Computed values

Q: What does ωB97X-D3(BJ) give for gaseous GaCpMe2⁺ (doublet, cation of: (cyclopentadienyl)dimethylgallium)?
A: The center-to-ligand d_min(Ga–C) is 1.931 Å, the longest center-to-ligand Ga–C distance is 3.568 Å, the angle C-Ga-C is 145 deg, the smallest C–Ga–Cp bond angle is 88 deg and the largest C–Ga–cyclopentadienyl angle is 127 deg.

Task: estimate the rev-vdW-DF2 result for MoN(CO)2 adsorbed on Mo(110).
Answer: maximum C-O bond length within the adsorbate 1.31 Å and Mo–N bond length in the adsorbate 2.11 Å

Task: estimate the transition-state theory on r2SCAN+rVV10 result for the reaction Ru(EtCp)(dmpd) → C14H19Ru* + H* (by C-H scission; Ru(EtCp)(dmpd) = (2,4-dimethylpentadienyl)(ethylcyclopentadienyl)ruthenium) at a full inhibitor layer of acetic acid (bound by AcOH → C2H3O2* + ½ H2; 7.6 per nm²) on clean Ru(0001) surface (10 Pa gas pressure, 1.57 nm² cell) (remark: not checked against measurements; from a constrained structure, not a true saddle; the inhibitors move aside, over an unknown barrier; with estimated vibrations).
Answer: Arrhenius parameter Ea for the rate constant from the adsorbed state at 250 °C 3.41 eV, log10 of the pre-exponential factor for the reaction from the adsorbed state in s⁻¹ at 250 °C 14.0, log10 of the forward rate constant from the adsorbed state (s⁻¹) at 250 °C -18.9 and log10 of the fraction of impinging molecules that react at 250 °C -33.9

Q: What does r2SCAN+rVV10 give for a zero-bias junction of FE HfO2(111) (Pca2_1) with Mo-terminated MoN(0001) on both sides (MFM stack with abrupt interfaces, single-domain FE of 6 cation layers, NiAs-type MoN strained to the FE lattice, P counted from nonpolar cubic fluorite) (remark: not checked against measurements; the electrode is strained by up to 5.9%)?
A: The polarization along the film normal for the mid-film structure at zero electric field, with respect to cubic fluorite is 31.4 μC cm⁻², the electric displacement D at the film center is 31.1 μC cm⁻² and the out-of-plane strain at the film center relative to bulk with the same in-plane lattice parameters is 0.0 %.

Task: estimate the B2GP-PLYP-D3(BJ)//ωB97X-D3(BJ) result for the gas-phase EI fragmentation ZrFCl3 + e⁻ → [ZrFCl2]⁺ + Cl + 2e⁻ (remark: not checked against measurements).
Answer: thermodynamic threshold energy at 0 K 12.86 eV

Task: estimate the LAK on r2SCAN geometries result for an O atom (bonded to 4 Zn at 1.94 to 2.05 Å) in amorphous InGaZnO4 of low density (4.75 g/cm³) (defect-free, quenched sample 4) (remark: such values missed their lab check; a learned potential made the glass).
Answer: ¹⁷O quadrupole coupling constant (C_Q) -2.33 MHz

Q: What does RPBE + Boltzmann transport give for Sc2RuIn (P4/mmm) (remark: the same calculation in r2SCAN missed its lab check)?
A: The electrical resistivity due to phonon scattering at 295 K, current along a is 19.0 μΩ cm, the ρph along the c axis at 295 K is 9.66 μΩ cm and the phonon-limited electrical resistivity at 295 K, averaged over directions is 14.4 μΩ cm.

Task: estimate the HSE06 result for an O vacancy with added H near the interface of amorphous HfO2 on amorphous InGa3Zn2O8 (1.4 Å into the amorphous InGa3Zn2O8 from interface 1) (remark: one site in one model; the passivant doesn't stay bonded at the defect).
Answer: total spin moment in charge state +2 1 Bohr magnetons, shortest bond length of the H atom, to O, charge state +2 0.965 Å, IAO partial charge on H (charge state +2) 0.38 e and largest Hirshfeld atomic magnetic moment, on Ga, in charge state +2 0.30 Bohr magnetons

Task: estimate the optB88-vdW//r2SCAN+rVV10 result for the reaction Ru(tmm)(CO)3 → Ru(tmm)(CO)2* + CO (Ru(tmm)(CO)3 = tricarbonyl(trimethylenemethane)ruthenium) at a full inhibitor layer of acetic acid (bound by AcOH + OH* → C2H3O2* + H2O; 3.4 per nm²) on amorphous SiO2 surface bearing 4.1 OH groups per nm² (1.45 nm² periodic slab model) (remark: not checked against measurements; one patch of a glass that a learned potential made; the slab has a lower form).
Answer: ΔEr for forming the adsorbed products from the non-interacting reactants 0.61 eV and ΔE_rxn (separated reactants → separated products) 0.98 eV

Q: What does PBEsol give for O interstitial in a metal–insulator–metal stack of amorphous ZrO2 with Pt(111) electrodes (embedded 3.7 Å in the electrode at interface 1, 9.9×10¹³ cm⁻²) (remark: one site in one model)?
A: The net atomic charge of O from Bader analysis is -0.76 e.

Q: What does rev-vdW-DF2//r2SCAN+rVV10 give for the reaction O-H* + Si(nPr)(OMe)3 → O-Si(nPr)(OMe)2* + MeOH (Si(nPr)(OMe)3 = trimethoxy(propyl)silane) on TiN(111), with a full layer of O in the places of the next N, and H on one O in three (0.93 nm² cell) (remark: r2SCAN+rVV10 missed its lab check on barriers)?
A: The ETS relative to the separated reactants is -0.19 eV.

Task: estimate the r2SCAN+rVV10 result for La-doped, O-deficient Pca2_1 Hf0.5Zr0.5O2 with La on 6.25% of cation sites and O vacancies on 1.56% (charge-compensating) plus 1.56% (uncompensated) of the O sites (zero external stress, one Hf15Zr15La2O62 SQS supercell, one domain, index 1 for the long axis and 3 for the polar axis, pointing along P relative to fluorite) (remark: not checked against measurements; the gap is narrow, which makes responses unsure).
Answer: piezoelectric modulus e33 -1.64 C m⁻², piezoelectric modulus e31 -1.56 C m⁻², piezoelectric modulus e32 -1.77 C m⁻², piezoelectric modulus e15 -0.26 C m⁻² and piezoelectric modulus e24 0.59 C m⁻²

Q: What does HSE06 (partly with r2SCAN force constants) + T-matrix and Boltzmann transport give for lead on the aluminum site (Pb_Al) in w-AlN (defect charge +1, conc. 1E20 cm-3, w/o free-carrier scattering, directional avg.) (remark: the same calculation in r2SCAN missed its lab check on dopants that give free carriers; the defect's scattering is probably a little low; from a small supercell, whose images affect the defect strongly)?
A: The phonon thermal conductivity degradation (T = 300 K) is 66 % and the increase in thermal resistivity at 300 K is 5.7 m K/kW.

Q: What does r2SCAN+rVV10 give for a coherent epitaxial Al film on Mg(0001) (2 ML film)?
A: The work function is 4.41 eV, the shortest distance between the first layer and substrate Mg atoms is 2.97 Å and the surface-layer spin moment per atom, magnitude, from Hirshfeld analysis is 0.00 Bohr magnetons.

Task: estimate the transition-state theory on optB88-vdW//r2SCAN+rVV10 result for N,N-dimethylaniline adsorbed on non-crystalline Si3N4 with 4.3 surface NH2 and 4.3 surface NH per square nanometer (1.16 nm² periodic slab model) (remark: not checked against measurements; one patch of a glass that a learned potential made; the reference surface relaxed to a lower form; the slab has a lower form).
Answer: Arrhenius E_des for intact molecular desorption at 250 °C 0.82 eV, log10[k_des,mol (s⁻¹)] at 150 °C 7.7, log10[k_des,mol (s⁻¹)] at 250 °C 9.6, log10[k_des,mol (s⁻¹)] at 350 °C 10.8 and log10[k_des,mol (s⁻¹)] at 450 °C 11.7

Task: estimate the r2SCAN ΔSCF result for an O atom (bonded to 2 Zr at 2.10 to 2.33 Å and 2 Hf at 2.15 to 2.20 Å; 4.1 Å into the orthorhombic Hf0.5Zr0.5O2 from the electrode's outer plane that the polarization points towards) in a stack of orthorhombic Hf0.5Zr0.5O2 between W(001) electrodes with 6.0 more O per nm² (remark: atoms' shifts narrowly missed their lab check; one small model of the interface; the stack has a lower, rebuilt form; the oxide's binding energies are probably too high).
Answer: XPS binding energy of O 1s with respect to the Fermi level, calibrated to a single experimental line 531.05 eV